Calculated properties

| Crystal | Method | Relative energy vs. the P3m1 polymorph [meV per atom] |
|---|---|---|
| wurtzite SiC | SevenNet-l3i5 (machine-learned potential) | 1.38 |